DFT (r2SCAN) predicts that rhombohedral CoTiO3 (space group R-3, rhombohedral) has a formation energy of -2.5 eV per atom. In the lab, it shows a formation enthalpy of -1207 kJ/mol (298 K).